crystal & symmetry & case & functional & result \\
\hline
LaMg2SnN & P4/mmm, tetragonal & 119Sn Mössbauer parameters & DFT-r2SCAN & Sn IS vs. CaSnO3 or SnO2 1.89 mm/s; quadrupole splitting (QS) at the Sn site -1.02 mm/s; EFG V_zz (Sn) 12.3 ×10²¹ V/m²; asymmetry parameter of the electric field gradient at Sn 0.00 \\
Sr3AsBrCl2 & P4/mmm, tetragonal & - & r2SCAN+rVV10 & m_e* (DOS) 0.57 m0; effective conduction band density of states (300 K) 1.1e+19 per cm³; energy difference between the first and second conduction bands 0.04 eV; hole effective mass m_h* 0.50 m0; hole DOS effective mass 0.66 m0; valence-band effective DOS at 300 K 1.3e+19 per cm³ \\
LiCu2O3 & Pmmn, orthorhombic & - & DFT-r2SCAN & ε′(633 nm) 5.8; Im(ε) at 633 nm 8.5 \\
TiIr3Ga2 & Cmmm, orthorhombic & 193Ir Mössbauer parameters & DFT-r2SCAN & mean isomer shift δ with respect to metallic iridium -0.32 mm/s \\
Cr2MnNi9 & P4/mmm & - & DFT-r2SCAN & chromium 3d density of states at the Fermi energy per eV per chromium atom 1.71; manganese 3d density of states at the Fermi energy per eV per manganese atom 0.25; nickel 3d density of states at the Fermi energy per eV per nickel atom 0.88 \\
Rb3La3PaS8 & R-3m & - & r2SCAN+rVV10 shifted to the HSE06 gap & zero-frequency electronic refractive index 2.06; optical dielectric constant 4.23; refractive index at 589 nm 2.12; double refraction at long wavelengths 0.140; birefringence value (Δn) at λ = 589 nm 0.203; threshold energy for direct absorption of 1 per micrometer 2.03 eV \\
Pt2Sn5 & R-3m & - & DFT-r2SCAN & reflection dip wavelength λ_dip 660 nm; reflectance R(λ_dip) 63 % \\
CuTiF6 & P-1, triclinic & - & DFT-r2SCAN & shear modulus 24.7 GPa; elastic modulus (E) 55.0 GPa; Poisson's coefficient ν 0.11; density 3.70 g cm⁻³; hydrostatic bulk modulus 18.6 GPa; universal anisotropy factor A_U 3.0 \\
Ag13Al5 & Pm & - & DFT-r2SCAN & silver 4d density of states at the Fermi energy per eV per silver atom 0.042; aluminum 3p density of states at the Fermi energy per eV per aluminum atom 0.35 \\
C17H10F4N2 & P-1, triclinic & - & r2SCAN+rVV10 & calculated E_gap 2.25 eV \\
CsBaUCl6 & P-31c & - & r2SCAN+U & Ba quadrupolar coupling magnitude 29.8 MHz; highest NQR transition frequency for Ba 14.9 MHz; EFG V_zz (Cl) 2.55 ×10²¹ V/m²; asymmetry parameter of the electric field gradient at Cl 0.86; Cl quadrupolar coupling magnitude 5.05 MHz; highest NQR transition frequency for Cl 2.82 MHz \\
Cm3Re2O10 & C2/m, monoclinic & - & DFT-r2SCAN & b-axis electron effective mass 1.6 m0; electron effective mass at 3° from the a axis 10 m0 \\